Within r2SCAN+rVV10, a slab model of the monoclinic Hf₀.₅Zr₀.₅O₂ (111) surface (P21/c, free-standing, 5 cation layers) (Hf and Zr in alternate planes, with 4 × (O replaced by 2 F) on each face per 49 Å² cell) (remark: not checked against measurements) is found to have a magnitude of the vacuum-level step across the film of 0.01 eV.